Crystal & Symmetry & Method & Result \\
\hline
Ga₂ScLiCl₆ & P2₁/c, No. 14 & r2SCAN shifted to the HSE06 gap & b-axis refractive index at 589 nm 2.03; refractive index approximately perpendicular to (001) at a wavelength of 589 nm 2.03; n(589 nm) at 5° from the a axis 2.05 \\
TiAgLi₂F₈ & Cmmm, No. 65 & r2SCAN shifted to the HSE06 gap & refractive index at 589 nm for light polarized along a 2.01; b-axis refractive index at 589 nm 1.55; refractive index at 589 nm for light polarized along c 1.67 \\
C₃H₅NS₂ & P-1, No. 2 & r2SCAN+rVV10 shifted to the HSE06 gap & index of refraction at 589 nm for light polarized 24° from the c-axis 1.69; n (λ = 589 nm, E at 43° to b) 1.98; n (λ = 589 nm, E at 48° to b) 2.20 \\
Cu₆As₄S₉ & P1, No. 1 & r2SCAN shifted to the HSE06 gap & n (λ = 589 nm, E at 43° to b) 3.81; n (λ = 589 nm, E at 47° to b) 4.00; n(589 nm) at 32° from the a axis 4.07 \\
AgCaSbTe₃ & P2₁/m, No. 11 & r2SCAN shifted to the HSE06 gap + spin-orbit coupling & b-axis refractive index at 589 nm 4.65; RI at 589 nm (almost normal to the bc plane) 4.71; index of refraction at 589 nm for light polarized 9° from the c-axis 5.55 \\
hexagonal CsMgPO₄·6H₂O & - & r2SCAN+rVV10 shifted to the HSE06 gap & ordinary-ray index of refraction at a wavelength of 589 nm 1.52; refractive index at 589 nm for light polarized along c 1.53 \\
BiBO₃ & P2/c, No. 13 & r2SCAN shifted to the HSE06 gap & index of refraction at 589 nm for light polarized 9° from the c-axis 2.07; b-axis refractive index at 589 nm 2.12; RI at 589 nm (almost normal to the bc plane) 2.21 \\
HfMnLiS₄ & Imma, No. 74 & r2SCAN shifted to the HSE06 gap & refractive index at 589 nm for light polarized along a 2.57; b-axis refractive index at 589 nm 2.54; refractive index at 589 nm for light polarized along c 1.99 \\
WK₃Cl₂F₆ & P-3m1, No. 164 & r2SCAN+U shifted to the HSE06 gap & ordinary-ray index of refraction at a wavelength of 589 nm 1.60; refractive index at 589 nm for light polarized along c 1.59 \\
KGeH₃ & P2₁/m, No. 11 & r2SCAN shifted to the HSE06 gap & n(589 nm, E ⊥ ab) 2.00; b-axis refractive index at 589 nm 2.04; refractive index at 589 nm for light polarized along a 2.06 \\
PdHg₂TlF₈ & P-1, No. 2 & r2SCAN shifted to the HSE06 gap & n(589 nm) at 16° from the a axis 1.85; index of refraction at 589 nm for light polarized 38° from the c-axis 1.91; n (λ = 589 nm, E at 41° to b) 2.00 \\
Ca₂OBrF & C2/m, No. 12 & r2SCAN shifted to the HSE06 gap & index of refraction at 589 nm for light polarized 18° from the c-axis 1.72; b-axis refractive index at 589 nm 1.75; n(589 nm) at 55° from the a axis 1.77 \\
Bi₂Ba₅O₂ & P4/mmm, No. 123 & r2SCAN+rVV10 shifted to the HSE06 gap & ordinary-ray index of refraction at a wavelength of 589 nm 3.11; refractive index at 589 nm for light polarized along c 3.16 \\
C16H20N4O4 & P-1 & r2SCAN+rVV10 shifted to the HSE06 gap & n (λ = 589 nm, E at 15° to b) 1.61; index of refraction at 589 nm for light polarized 49° from the c-axis 1.73; n(589 nm) at 35° from the a axis 1.88 \\
AgBi(SO4)2 & R-3 & r2SCAN shifted to the HSE06 gap & ordinary-ray index of refraction at a wavelength of 589 nm 1.86; refractive index at 589 nm for light polarized along c 1.88 \\
sarcopside-type Ni3(PO4)2 & P21/c & r2SCAN+U shifted to the HSE06 gap & n(589 nm) at 37° from the a axis 1.74; index of refraction at 589 nm for light polarized 36° from the c-axis 1.79; b-axis refractive index at 589 nm 1.81 \\